Formula & Method & Remark & Result \\
\hline
amorphous lead tellurium oxide (Pb/(Pb+Te) = 0.4) & r²SCAN+rVV10 & a learned potential made the glass & isochoric specific heat capacity from harmonic phonons at 500 K 0.322 J g⁻¹ K⁻¹; isochoric specific heat capacity from harmonic phonons at 600 K 0.330 J g⁻¹ K⁻¹ \\
a-Si–C–O–H (58 at.% Si, 19 at.% C, 7 at.% O and 16 at.% H, ρ = 2.481 g/cm³) & r²SCAN+rVV10 & a learned potential made the glass; this method failed its lab check; its conductivities tend to be low & thermal conductivity at 300 K from Allen-Feldman theory 0.756 W/m-K; 300 K thermal diffusivity 0.394 mm²/s \\